DFT results

gaseous Mn(SiH3)(CO)4, name: tetracarbonyl(silyl)manganese / ωB97M-V//ωB97X-D3(BJ) / energy of the rearranged cation relative to the cation at the neutral geometry: -1.14 eV / E(anion//anion) − E(anion//neutral): -0.29 eV
gaseous S(NEt2)2, name: bis(diethylamido)sulfur / ωB97M-V//ωB97X-D3(BJ) / cation relaxation energy (E$_{relaxed}$ − E$_{neutral}$ geometry): -1.15 eV